{"compound": "hydroxylated monoclinic HfO2(-111), with 2.3 terminal OH and 2.3 bridging OH per nm²", "system": "surface O atom (bonded to 3 Hf, and to Ga of the adsorbate; 1.7 Å below the adsorbate-free surface's top heavy atom) beside the adsorbed product of the step O-H* + O-Ga(OH)2* → (O)2Ga(OH)* + H2O (earlier: GaMe3 binds at O-H and loses Me as CH4, then H2O replaces the grafted group's Me with OH, releasing CH4 (twice)), coverage 0.76 per nm²", "method": "r2SCAN ΔSCF on r2SCAN+rVV10 geometries", "remark": "its lab check passed, but had no case like this; the product may have lower forms", "O 1s binding energy (referenced to the vacuum level of the adsorbate-free surface, calibrated to one measured line) [eV]": 535.17, "O 1s chemical shift referenced to the substrate's own O 1s line [eV]": -0.03, "initial-state contribution to the substrate-referenced oxygen 1s binding-energy shift [eV]": -0.17, "final-state relaxation term in BE(O 1s) − BE(substrate O 1s) [eV]": 0.14}